amorphous SiO2 terminated with 2.1 OSiMe3 and 2.1 OH per nm², C atom (in C2HF3O2; bonded to 2 O and C, and to C of the surface) of reacted CF3COOH (turned into C3H4F3O2 (with CH3 from the slab, on Si)), adsorbed at an areal density of 0.69/nm² | HSE06 ΔSCF on r2SCAN+rVV10 geometries (remark: not checked against measurements; one small patch, and a learned potential made the glass; the surface is metastable, as it has a lower form; other products may be lower) | BE(C 1s) − BE(C 1s, C bonded to 2 O and C in CF3COOH gas) -3.04 eV
bare β-Si3N4(0001), reaction Ti(NMe2)3* → Ti(NMe2)2* + NMe2* (further dissociation; following Ti(NMe2)4 → Ti(NMe2)3* + NMe2*; the grafted Ti is bonded to three N of the surface), cell area 1.50 nm² | transition-state theory on rev-vdW-DF2//r2SCAN+rVV10 (remark: not checked against measurements; the saddle may be that of another motion) | decimal logarithm of the barrier-crossing rate constant in s⁻¹ from the initial state at 100 °C 5.0 | decimal logarithm of the barrier-crossing rate constant in s⁻¹ from the initial state at 200 °C 6.7 | decimal logarithm of the barrier-crossing rate constant in s⁻¹ from the initial state at 300 °C 7.8 | decimal logarithm of the barrier-crossing rate constant in s⁻¹ from the initial state at 400 °C 8.6
amorphous In-Ga-Zn oxide (In:Ga:Zn = 2:1:3), O atom (bonded to 2 Ga and 1 Zn; 3.94 Å from the defect) at an O vacancy holding one H (charge -1; as H on metal; the missing O was bonded to 2 In and 2 Zn; nearest metals Zn at 1.5 Å, In at 1.7 Å, Zn at 2.1 Å, In at 2.5 Å and In at 3.5 Å) | DFT-r2SCAN (remark: not checked against measurements; a learned potential made the glass; it may ionize in a larger cell; metals trap two of the electrons, and in HSE06 such forms are almost never as stable as charge +1; without the cell's charged background, about 0.2 eV higher per unit of positive charge; with the core hole its sign may differ) | initial-state contribution to the O 1s binding energy shift from the average over O atoms in the defect-free film 0.28 eV | initial-state ΔBE(O 1s) vs. the same atom without the defect 0.01 eV
monoclinic zirconium(IV) oxide, defect pair of a Cl-on-O substitution and a F-on-O substitution, charge +1, spin 1/2, on the O site with 3 Zr at a mean 2.09 Å and the O site with 3 Zr at a mean 2.09 Å, about C1 symmetry, nucleus: Zr with 7 O at 2.05 to 2.28 Å, 3.18 Å from the atom with the most spin | DFT-HSE06 (remark: hardly checked against measurements for such a metal; much of the isotropic part may be the PAW potential's error; the isotropic part is numerically unsure by about 3 MHz; the orbital term is left out, and may be large; the isotropic part lacks core polarization) | zirconium-91 principal hyperfine coupling (smallest in magnitude) 12.0 MHz | zirconium-91 principal hyperfine coupling (intermediate in magnitude) 20.9 MHz | zirconium-91 principal hyperfine coupling (largest in magnitude) 26.5 MHz
antipolar orthorhombic (Pbca) ZrO2 with uncompensated vacancies on 3.12% of the O sites, clamped to the polar phase's (001) plane at +2% biaxial strain, in its own lowest orientation, Zr32O62 cell | HSE06 on r2SCAN+rVV10 geometries (remark: not checked against measurements) | calculated band-gap energy (counting any defect levels) 1.8 eV
polar orthorhombic (Pca21) HfO2 with Al on 6.25% of the cation sites and Nb on 6.25% of the cation sites, (001) film at 0% biaxial strain, one quasi-random Hf28Al2Nb2O64 cell, lowest unconstrained path found for polarization reversal in 32 formula units | DFT (LDA) (remark: not checked against measurements) | barrier height for polarization switching 45.0 meV per formula unit
CoCp(CO)2 adsorbed on bare In0.5Ga0.5As(110), molecular adsorption, coverage 0.69 nm⁻² | HSE06-D3//r2SCAN+rVV10 (remark: the same calculation in r2SCAN+rVV10 missed its lab check; the alloy is an ordered stand-in) | adsorption energy (negative if bound) -1.03 eV
TiCpCl3 adsorbed on Al-terminated Al3Ti(110) precovered with 17.1 Al per nm², 1.4 nm² cell | r2SCAN+rVV10//rev-vdW-DF2 (remark: the same calculation in rev-vdW-DF2 missed its lab check on clean surfaces) | adsorption energy E_ads (negative = bound) -0.87 eV
amorphous In-Zn oxide (In:Zn = 1:2), Zn atom (bonded to 4 O at 1.95 to 1.96 Å), defect-free, quenched sample 3 | HSE06 on r2SCAN geometries (remark: such values missed their lab check; a learned potential made the glass) | C_Q(⁶⁷Zn) 25.1 MHz
Ta2N (tantalum heminitride) (space group P-31m, #162), V_Ta–C complex | RPBE on rescaled r2SCAN geometries (remark: not checked against measurements; the lowest interstitial has a host atom off its site, which may take a high barrier to reach; in the undisturbed crystal it would dissolve less, bind to vacancies more strongly and perhaps move faster) | common logarithm of the vacancy content per matrix atom that puts half of the C in C–vacancy complexes at 100 °C -2.8 | common logarithm of the vacancy content per matrix atom that puts half of the C in C–vacancy complexes at 400 °C -1.6 | common logarithm of the vacancy content per matrix atom that puts half of the C in C–vacancy complexes at 800 °C -1.1
amorphous multicomponent oxide with In, Ga and Zn cations in a mole ratio of 2:1:1, In atom (neighbours O at 2.02, 2.11, 2.17, 2.17 and 2.39 Å; nearest metal In at 3.14 Å; 4.36 Å from the defect) at an O vacancy with one H 3.4 Å away (charge 0; as H on metal; the missing O was bonded to 3 In and 1 Zn; the metals nearest to the vacant site are Ga at 1.7 Å, In at 1.8 Å, In at 2.3 Å, Zn at 2.9 Å and In at 3.6 Å) | DFT-r2SCAN (remark: not checked against measurements; a learned potential made the glass; this method's Ga and In couplings were 30 to 70% too small in two measured radicals; the isotropic part lacks core polarization; this form is never the stable one in HSE06) | ¹¹⁵In hyperfine tensor average (Axx + Ayy + Azz)/3 130 MHz | ¹¹⁵In A-tensor principal value (smallest by absolute value) 127 MHz | ¹¹⁵In HFCC (intermediate-magnitude principal component) 128 MHz | principal ¹¹⁵In hyperfine coupling constant of greatest magnitude 134 MHz
diamond-cubic germanium (space group Fd-3m, #227), defect pair of substitutional In and F at an interstitial site, lowest-energy configuration for each charge state | DFT-HSE06 (remark: the pair may not be bound) | relaxation volume at charge -2, Fermi level at the top of the valence band 19.7 Å^3 | V_rel (q = -2, EF = CBM) 3.3 Å^3 | dE_f/dε_∥ ((001) biaxial strain, tension positive, charge state -2, EF = E_VBM) -116 meV/% | strain sensitivity of the defect formation energy under [110] uniaxial tensile stress, signed minimum over orientations (q = -2, Fermi level at VBM) -62 meV/% | max ∂E_form/∂ε for [110] uniaxial stress, tension positive, maximum taken over orientations, charge state q = -2, εF = VBM -51 meV/%